{"formula": "hcp Mg", "sg": "P63/mmc, No. 194", "case": "-1.2% equibiaxial strain in (11-20)", "xc": "MACE-MPA-0 (machine-learned potential)", "lowest zone-centre optic mode frequency (negative when imaginary) [cm-1]": 121.1}
{"formula": "ordered Sc0.5Ga0.5N", "sg": "P3m1, No. 156", "case": "at the lattice parameters of InGaN2", "xc": "LDA", "lowest zone-centre optic mode frequency (negative when imaginary) [cm-1]": 139.6}